Simulation summary

## WSSe, sheet
HSE06@PBE results
ionisation energy: 5.56 eV

## Sn2HfS5Se, sheet
SCAN results
remark: doubtful
ionisation energy: 6.67 eV

## SnGeBi4Te8, sheet
r2SCAN results
remark: doubtful
ionisation energy: 5.30 eV

## PtSSe, sheet, in-plane strain: +2%, biaxial
MS2 results
remark: doubtful
ionisation energy: 6.54 eV

## MoSSe, sheet, +6% biaxial strain in its plane
HSE06@PBE results
remark: doubtful
ionisation energy: 5.32 eV

## tungsten(IV) selenide, sheet
PBE results
ionisation energy: 5.11 eV

## In3GaTe4, sheet
r2SCAN+D3(BJ) results
ionisation energy: 5.66 eV

## platinum ditelluride, sheet
PBEsol results
ionisation energy: 4.76 eV